compound	case	functional	result
c-boron nitride	Zn-on-B substitution, charge 0, spin 1/2, about C3v symmetry	r²SCAN on HSE06 geometries	net spin on all the B atoms -0.01 electrons; net spin on all the N atoms 0.92 electrons; net spin on all the Zn atoms 0.09 electrons
4H-silicon carbide	B-on-C substitution paired with a Si-on-C antisite defect, 4H polytype, charge 0, spin 1/2, on the quasi-cubic site of C and the quasi-cubic site of C, about C1 symmetry	HSE	net spin on all the B atoms 0.23 electrons; net spin on all the C atoms 0.27 electrons; net spin on all the Si atoms 0.50 electrons